compound, system, theory, remark, excess specific resistance relative to the clean boundary [fΩ m²], specific resistance [fΩ m²], average probability of electron reflection [%], Landauer–Büttiker conductance per unit area [×10¹⁵ S/m²]
Ta solute at the Σ9 (221)[1-10] STGB in fcc Ir, "Ir-site substitution, solute areal density 4.51 nm⁻²", r²SCAN + Landauer transport, this method missed its lab check on pure metals' clean boundaries; may not be converged, 0.288, 0.922, 64.3, 0.6974